First-principles data

We ran DFT (PBEsol) on a bismuth-on-magnesium substitution in cubic ordered Mg₀.₇₅Hg₀.₂₅S (P4̄3m, no. 215) (1 out of 12) and found that its substitution energy is 4.0 eV.
When a carbon-on-lead substitution in alpha-PbO₂ (Pbcn, no. 60) (1 out of 8) is calculated with r2SCAN meta-GGA, the substitution energy is 3.2 eV.
When an oxygen-on-nitrogen substitution (next to 6 W) in trigonal V₂W₃C₂N₃ (P3m1, no. 156) (1 out of 12) is calculated with HSE06 hybrid DFT, the substitution energy is 0.7 eV.
We ran r2SCAN meta-GGA on an aluminum-on-gallium substitution in tetragonal Sr-Mg-Pd-Ga compound SrMgPd₂Ga (I4̄m2, no. 119) (1 out of 5) and found that its substitution energy is -0.1 eV.
When Ga substituting for Zn in Sc2ZnO4 (Fd-3m) (1 in 4) is calculated with r2SCAN+D3(BJ)-ATM, the substitution energy is 1.1 eV.
When a gallium-on-boron substitution in rhombohedral platinum boride Pt₃B₂ (R3̄c, no. 167) (1 out of 16) is calculated with r2SCAN meta-GGA, the substitution energy is 0.1 eV.
We ran HSE06 hybrid DFT on a gallium-on-silicon substitution (site 4 of 6) in orthorhombic Si₈CGe₇ (Pmm2, no. 25) (1 out of 16) and found that its substitution energy is 0.8 eV.
We ran DFT (PBEsol) on an indium-on-scandium substitution (next to 3 Sb, 2 Sc and 3 Te) in hexagonal Sc₁₀Sb₃Te₃ (P6̄2m, no. 189) (1 out of 20) and found that its substitution energy is 1.7 eV.
We ran HSE06 hybrid DFT on S substituting for N (next to 1 Hf, 3 Nb and 2 Zr) in HfZrNb2N4 (P-1) (1 in 16) and found that its substitution energy is 2.0 eV.
When an indium-on-germanium substitution (site 1 of 2) in orthorhombic GeS₂ (Fdd2, no. 43) (1 out of 12) is calculated with r2SCAN+D3(BJ) (remark: doubtful: it includes the strain energy of another functional's geometry), the substitution energy is 0.5 eV.
We ran AM05 on a bismuth-on-palladium substitution in L12 PdCu₃ (Pm3̄m, no. 221) (1 out of 8) (remark: doubtful: it includes the strain energy of another functional's geometry) and found that its substitution energy is 1.2 eV.
We ran DFT (PBEsol) on a chromium-on-titanium substitution in Cu3Au-type TiPt₃ (1 out of 8) (remark: doubtful) and found that its substitution energy is 2.3 eV.
When a carbon-on-selenium substitution (site 1 of 2) in ε-GaSe (1 out of 16) is calculated with BEEF-vdW (remark: doubtful), the substitution energy is 4.0 eV.
We ran rev-vdW-DF2 on a carbon-on-nitrogen substitution (site 2 of 4) in rhombohedral indium aluminum nitride In₂AlN₃ (R3, no. 146) (1 out of 24) (remark: doubtful: it includes the strain energy of another functional's geometry) and found that its substitution energy is 3.7 eV.
When a cadmium-on-copper substitution in monoclinic Co-Au-Cu-Sn compound CoAu₂CuSn₄ (P2/m, no. 10) (1 out of 4) is calculated with SevenNet-l3i5 (machine-learned potential), the substitution energy is 0.4 eV.
We ran r2SCAN+D4 on a copper-on-zinc substitution in cubic zinc nitride Zn₃N₂ (Ia3̄, no. 206) (1 out of 24) (remark: doubtful: it includes the strain energy of another functional's geometry) and found that its substitution energy is 1.7 eV.
When a magnesium-on-aluminum substitution in orthorhombic Cu-Al compound Cu₃Al (Pmmn, no. 59) (1 out of 8) is calculated with MACE-MPA-0 (machine-learned potential), the substitution energy is 0.5 eV.
We ran r2SCAN+D3(BJ)-ATM on a tin-on-copper substitution in chalcopyrite CuAlS₂ (1 out of 10) and found that its substitution energy is 3.6 eV.
When an indium-on-tin substitution (site 2 of 2) in orthorhombic ordered Sn₀.₂₅Si₀.₂₅Ge₀.₅ (Pmc2₁, no. 26) (1 out of 8) is calculated with r2SCAN+rVV10 (remark: doubtful), the substitution energy is 0.3 eV.
We ran r2SCAN meta-GGA on Fe substituting for Ni in CoNiZn2 (Fm-3m) (1 in 8) and found that its substitution energy is 0.1 eV.
When a lithium-on-titanium substitution in AlB2-type TiB₂ (1 out of 8) is calculated with OFR2 (remark: doubtful: it includes the strain energy of another functional's geometry), the substitution energy is 3.3 eV.
When a tin-on-copper substitution in cubic Cu₃N (1 out of 24) is calculated with r2SCAN+SOC (remark: doubtful), the substitution energy is 1.1 eV.
We ran DFT (PBEsol) on a chlorine-on-selenium substitution (next to 2 Ga and 2 In) in rhombohedral ordered In₁.₅Ga₁.₅Se₄ (R3̄m, no. 166) (1 out of 16) and found that its substitution energy is -0.2 eV.
When an arsenic-on-silicon substitution in anticotunnite Mg₂Si (1 out of 16) is calculated with r2SCAN+SOC (remark: doubtful: it includes the strain energy of another functional's geometry), the substitution energy is -1.5 eV.
We ran r2SCAN meta-GGA on an antimony-on-tin substitution in a sheet of ordered Sn₀.₅Ge₀.₅Se₂ (1 out of 4) (remark: doubtful) and found that its substitution energy is 0.6 eV.
We ran HSE06 hybrid DFT on a cesium-on-barium substitution in tetragonal barium tin germanide BaSn₂Ge₂ (I4/mmm, no. 139) (1 out of 5) and found that its substitution energy is 1.3 eV.
We ran HSE06 hybrid DFT on a nitrogen-on-phosphorus substitution (next to 4 Ga) in orthorhombic ordered In₀.₂₅Ga₀.₇₅P (Amm2, no. 38) (1 out of 16) (remark: doubtful: it includes the strain energy of another functional's geometry) and found that its substitution energy is 1.9 eV.
We ran PET-OMat-S (machine-learned potential) on a palladium-on-copper substitution (site 1 of 2) in enargite-type Cu₃PS₄ (1 out of 12) and found that its substitution energy is 0.6 eV.
We ran rVV10 on a silver-on-platinum substitution in L11 PtCu (R3̄m, no. 166) (1 out of 16) and found that its substitution energy is 0.7 eV.
We ran HSE06+D3(BJ) on a lead-on-tin substitution in trigonal hafnium tin telluride HfSnTe₄ (P3m1, no. 156) (1 out of 4) (remark: doubtful: it includes the strain energy of another functional's geometry) and found that its substitution energy is 0.8 eV.
When a boron-on-nitrogen substitution (4-fold site) in tetragonal niobium nitride Nb₄N₅ (I4/m, no. 87) (1 out of 20) is calculated with HSE06 hybrid DFT, the substitution energy is 2.9 eV.
We ran MACE-MPA-0 (machine-learned potential) on a gold-on-beryllium substitution in trigonal sodium lithium beryllium phosphide NaLiBe₂P₂ (P3̄m1, no. 164) (1 out of 8) and found that its substitution energy is 1.2 eV.